{"compound": "PdAuSb₂", "space_group": "P3̄m1, trigonal", "method": "DFT (r2SCAN)", "E_f [eV atom⁻¹]": -0.23}
{"compound": "TaV₇W₂Cr₂", "space_group": "I4mm, tetragonal", "method": "SevenNet-0 (machine-learned potential)", "E_f [eV atom⁻¹]": -0.14}
{"compound": "Cs₂IrClBr₅", "space_group": "I4mm, tetragonal", "method": "PET-OMat-S (machine-learned potential)", "E_f [eV atom⁻¹]": -1.19}
{"compound": "Rh2NiZn4", "space_group": "I4/mmm", "method": "r2SCAN+rVV10", "E_f [eV atom⁻¹]": -0.34}
{"compound": "TaMoInC", "space_group": "P3̄m1, trigonal", "method": "DFT (PBEsol)", "E_f [eV atom⁻¹]": -0.26}
{"compound": "CaAl₂La", "space_group": "Fm3̄m, cubic", "method": "DFT (r2SCAN)", "E_f [eV atom⁻¹]": -0.30}
{"compound": "Ga₂AlBAs₄", "space_group": "R3m, rhombohedral", "method": "hybrid DFT (HSE06)", "E_f [eV atom⁻¹]": -0.25}
{"compound": "Hf₄ON", "space_group": "Cmmm, orthorhombic", "method": "mBEEF", "remark": "doubtful: it includes the strain energy of another functional's geometry", "E_f [eV atom⁻¹]": -1.53}
{"compound": "CaZn2GaSi", "space_group": "I-4m2", "method": "hybrid DFT (HSE06)", "E_f [eV atom⁻¹]": -0.24}
{"compound": "InAl₃Sb₂P₂", "space_group": "P3m1, trigonal", "method": "MS2", "E_f [eV atom⁻¹]": -0.31}
{"compound": "Cd₂Sn₂SeTe₃", "space_group": "R3m, rhombohedral", "method": "DFT (PBEsol)", "E_f [eV atom⁻¹]": -0.33}
{"compound": "YRu2AlSi", "space_group": "I4mm", "method": "DFT (PBEsol)", "E_f [eV atom⁻¹]": -0.67}
{"compound": "PdAuCoSn₂", "space_group": "P3m1, trigonal", "method": "DFT (PBEsol)", "E_f [eV atom⁻¹]": -0.20}
{"compound": "LaAg2Ga2", "space_group": "I4/mmm", "method": "DFT-LDA", "E_f [eV atom⁻¹]": -0.47}
{"compound": "In₄N₃Sb", "space_group": "R3m, rhombohedral", "method": "DFT (PBEsol)", "E_f [eV atom⁻¹]": 0.12}
{"compound": "Hf₃TiRh₄Sb₄", "space_group": "P4̄3m, cubic", "method": "rSCAN", "E_f [eV atom⁻¹]": -1.02}
{"compound": "ZrNiCuAl", "space_group": "F4̄3m, cubic", "method": "DFT (PBEsol)", "E_f [eV atom⁻¹]": -0.52}
{"compound": "Rb3CdH5", "space_group": "I4/mcm", "method": "r2SCAN+D4", "E_f [eV atom⁻¹]": -0.27}
{"compound": "LaRh₂AsP", "space_group": "I4mm, tetragonal", "method": "SCAN", "E_f [eV atom⁻¹]": -1.11}
{"compound": "ordered Ga₀.₂₅In₀.₇₅As", "space_group": "P2/m, monoclinic", "method": "PET-MAD-S 1.6 (machine-learned potential)", "E_f [eV atom⁻¹]": -0.05}
{"compound": "LiZrIrSi", "space_group": "F-43m", "method": "MS2", "E_f [eV atom⁻¹]": -0.74}
{"compound": "NaLi₂TlI₄", "space_group": "Cmmm, orthorhombic", "method": "PET-MAD-S 1.6+D3(BJ) (machine-learned potential)", "E_f [eV atom⁻¹]": -1.38}
{"compound": "Ba₂ZrSnO₆", "space_group": "P4/mmm, tetragonal", "method": "DFT (PBEsol)", "E_f [eV atom⁻¹]": -2.90}
{"compound": "K₂InH₅", "space_group": "P4/mmm, tetragonal", "method": "r2SCAN+D3(BJ)", "E_f [eV atom⁻¹]": -0.14}
{"compound": "WMoN", "space_group": "Imma", "method": "DFT (PBEsol)", "E_f [eV atom⁻¹]": -0.34}
{"compound": "V₆MoRh", "space_group": "Cmmm, orthorhombic", "method": "PET-MAD-S 1.6 (machine-learned potential)", "E_f [eV atom⁻¹]": -0.22}
{"compound": "BaSrPtZn", "space_group": "R3m", "method": "vdW-DF-cx", "E_f [eV atom⁻¹]": -0.55}
{"compound": "MoTaCN", "space_group": "P31m, trigonal", "method": "LAK", "E_f [eV atom⁻¹]": -0.57}
{"compound": "Nb₃Te", "space_group": "Pm3̄n, cubic", "method": "r2SCAN-L", "E_f [eV atom⁻¹]": -0.17}
{"compound": "Nb2WRuC4", "space_group": "P3m1", "method": "r2SCAN-L", "remark": "doubtful: it includes the strain energy of another functional's geometry", "E_f [eV atom⁻¹]": -0.05}
{"compound": "SbSO", "space_group": "I4/mmm, tetragonal", "method": "r2SCAN+D3(BJ)-ATM", "E_f [eV atom⁻¹]": -0.77}
{"compound": "Fe₃In", "space_group": "Pm3̄m, cubic", "method": "DFT (PBEsol)", "E_f [eV atom⁻¹]": 0.17}